Computed values

With HSE06 on r2SCAN geometries, we obtain for an In atom (neighbours O at 2.02, 2.06, 2.15, 2.15 and 2.34 Å; nearest metal Ga at 3.11 Å; 4.47 Å from the defect) at an O vacancy (charge +1; the missing O was bonded to 1 Ga and 3 Zn; nearest metals Ga at 1.8 Å, Zn at 2.5 Å, Zn at 2.5 Å, Zn at 2.7 Å and Zn at 3.7 Å) in a-InGaZnO4 at a low density of 5.24 g/cm³ (remark: not checked against measurements; a learned potential made the glass; this method's Ga and In couplings were 30 to 70% too small in two measured radicals; the isotropic part lacks core polarization; this form is never the stable one in HSE06) an isotropic ¹¹⁵In HFCC of 66.8 MHz, a smallest-magnitude principal value of the ¹¹⁵In hyperfine tensor of 63.0 MHz, a ¹¹⁵In hyperfine coupling tensor principal component (intermediate in magnitude) of 63.3 MHz and a ¹¹⁵In A-tensor principal value (largest by absolute value) of 74.2 MHz.